HSE06 on r2SCAN geometries gives an In atom (bonded to 5 O; to 6 O without the defect; 2.44 Å from the defect) at an O vacancy holding one H (charge +1; as H on metal; the missing O was bonded to 4 In; nearest metals In at 1.9 Å, In at 2.1 Å, In at 2.4 Å, In at 2.6 Å and In at 3.3 Å) in amorphous indium-zinc oxide (2:1 In:Zn) (remark: such values missed their lab check, which had only other elements; a learned potential made the glass) a quadrupole coupling constant C_Q of ¹¹⁵In of 271 MHz.
r2SCAN predicts that an In atom (bonded to 5 O; 3.98 Å from the defect) at an O vacancy holding one H (charge -1; as H on metal; the missing O was bonded to 3 In; nearest metals In at 1.7 Å, In at 2.0 Å, In at 2.3 Å, In at 2.9 Å and Zn at 3.4 Å) in amorphous indium-zinc oxide (5:1 In:Zn) (remark: such values missed their lab check, which had only other elements; a learned potential made the glass; the structure isn't a minimum in HSE06; it may ionize in a larger cell; metals trap two of the electrons, and in HSE06 such forms are almost never as stable as charge +1) has a quadrupole coupling constant C_Q of ¹¹⁵In of -132 MHz and a ηQ of 0.72.